First-principles data

With PBEsol+SOC, we obtain for Ni$_4$Au [C2/m] a net magnetic moment of 0.49 μB/atom.

With HSE12s+SOC, we obtain for Y$_3$Au$_2$Ga [P4/mmm] (uniaxially strained by +1.5% along [100]) a volume of 23.3 Å³/atom.

With r2SCAN, we obtain for Hf$_2$CP [P6$_3$/mmc] a density of 10.95 g/cm³, a mean distance to the nearest neighbour of 2.412 Å, a lattice constant a of 3.420 Å, a lattice constant c of 11.98 Å and a mean distance from the Hf site to its 3 nearest neighbours of 2.338 Å.

Calculations on Cu$_2$HgBrCl$_2$I [P1] (biaxially strained by +1.6% in the (001) plane, cell otherwise fixed) with r2SCAN yield a lowest optical phonon at the zone centre (negative if imaginary) of 28.10 cm⁻¹.

With MACE-MPA-0 (machine-learned potential), we obtain for Na$_2$RuO$_2$Cl$_4$ [I4/mmm] a volume of 20.7 Å³/atom.

With PBEsol, we obtain for Ti$_2$B [R3m] a density of states within about 0.2 eV of the Fermi level of 0.725 states/eV per atom, a Drude plasma energy (mean over directions) of 3.130 eV, a Drude plasma energy (in the basal plane) of 3.644 eV, a Drude plasma energy (along c) of 1.681 eV, a resistivity times mean free path, ρλ (mean over directions) of 13.86 10⁻¹⁶ Ω m² and a resistivity times mean free path, ρλ (in the basal plane) of 10.49 10⁻¹⁶ Ω m².

Calculations on SrCO3 [R3m] (+2% uniaxial strain along [1-100]) with PBEsol+D3(BJ) yield a lowest optical phonon at the zone centre (negative if imaginary) of 176.8 cm⁻¹.

With rev-vdW-DF2, we obtain for Ti$_3$SiN$_2$ [P6$_3$/mmc] a calculated band gap of 0.00 eV.

Calculations on SrAgO$_2$ [C2/m] (uniaxially strained by +1.2% along [001]) with r2SCAN yield a calculated smallest direct gap of 0.992 eV.

Calculations on Bi5SbWO12 [P1] (+4.5% biaxial strain in the (010) plane, other dimensions held) with r2SCAN (remark: without LO-TO splitting) yield a highest zone-center phonon frequency of 826 cm-1.

Calculations on CaPbGa2O5 [Cm] with TM (remark: doubtful: the cell isn't fully relaxed) yield a mean electron effective mass of 0.35 m_e.

With TM, we obtain for ZrTi$_2$B$_2$ [I4/mmm] a volume of 12.7 Å³/atom.